Simulation summary

r²SCAN+U predicts that NaNiIrF6 (P-31c) has a computed E_gap of 2.9 eV.
hybrid DFT (HSE06) gives GeK3Te3 (C2/c, no. 15) a computed E_gap of 1.9 eV.
hybrid DFT (HSE06) predicts that Zr3SiSe3 (I4132) has a computed E_gap of 0.0 eV.
DFT (r2SCAN) predicts that BiGeSr4 (C2/c, no. 15) has a computed E_gap of 0.0 eV.
GW (G0W0@r²SCAN) predicts that AlGa3N4 (Pm, no. 6) has a computed E_gap of 4.1 eV. When Al0.25Ga0.75N (alloy) is measured, the optical gap is 4.2 eV (film, nanostructure, 10 K, approximate absorption edge, waveguide layer in GaN quantum dot heterostructure, photoluminescence excitation).
hybrid DFT (HSE06) gives ZnBeI4 (I222) a computed E_gap of 4.1 eV.
hybrid DFT (HSE06) predicts that RbCa2PuCl8 (P2/m) has a computed E_gap of 3.6 eV.
hybrid DFT (HSE06) predicts that Mg30FeVO32 (P4/mmm) has a computed E_gap of 3.2 eV.
hybrid DFT (HSE06) predicts that Na2MoO2F4·H2O (P212121, no. 19) has a computed E_gap of 5.3 eV.
hybrid DFT (HSE06) predicts that Cl5I2K2Pu2 (I4/mmm, no. 139) has a computed E_gap of 0.0 eV.
hybrid DFT (HSE06) gives CeK3O9U2 (P3m1, no. 156) a computed E_gap of 2.8 eV.
DFT (r2SCAN) predicts that RbPtOsO6 (Imma) has a computed E_gap of 0.0 eV.
DFT (r2SCAN) gives N2SeTh2 (P63/mmc, no. 194) a computed E_gap of 1.7 eV.
hybrid DFT (HSE06) gives Tl2AgScCl6 (R-3) a computed E_gap of 4.6 eV.
r²SCAN+rVV10 gives AlSbSe3 (Cmc21, no. 36) a computed E_gap of 1.6 eV.
hybrid DFT (HSE06) predicts that BiScS3 (P21/m) has a computed E_gap of 1.8 eV.
hybrid DFT (HSE06) gives ZnBeSe2 (Pmc21) a computed E_gap of 3.5 eV.
r²SCAN+rVV10 predicts that BaHNa (P4/nmm, no. 129) has a computed E_gap of 0.0 eV.
r²SCAN+U gives BiCu6O8 (Fm-3m, no. 225) a computed E_gap of 0.0 eV.
hybrid DFT (HSE06) gives ClLa6N3S4 (Pnma, no. 62) a computed E_gap of 2.1 eV.
GW (G0W0@r²SCAN) gives F2NaO2V (P21, no. 4) a computed E_gap of 4.6 eV.
hybrid DFT (HSE06) gives Br6Cs2RhTl (Fm-3m, no. 225) a computed E_gap of 2.1 eV.
hybrid DFT (HSE06) predicts that Ag2RbS4V (Ama2, no. 40) has a computed E_gap of 1.9 eV.
hybrid DFT (HSE06) gives Ag8SSe2 (Cm, no. 8) a computed E_gap of 0.5 eV.
DFT (r2SCAN) predicts that ScAg4Sn (P6/mmm) has a computed E_gap of 0.0 eV.
hybrid DFT (HSE06) predicts that HgRb2Se4Sn (I-42m, no. 121) has a computed E_gap of 2.4 eV.
r²SCAN+rVV10 gives C8H12CdCl2N6O6 (P-1, no. 2) a computed E_gap of 3.2 eV.
hybrid DFT (HSE06) gives Ca2MnRuO6 (C2/m) a computed E_gap of 1.1 eV.
DFT (r2SCAN) predicts that RhPt6Al (P4/mmm) has a computed E_gap of 0.0 eV.
hybrid DFT (HSE06) predicts that NaGd2F7 (R-3m) has a computed E_gap of 8.9 eV.
hybrid DFT (HSE06) predicts that LiS4TaTl2 (C2, no. 5) has a computed E_gap of 2.5 eV.
hybrid DFT (HSE06) gives BaCaSn (P4/nmm, no. 129) a computed E_gap of 0.6 eV.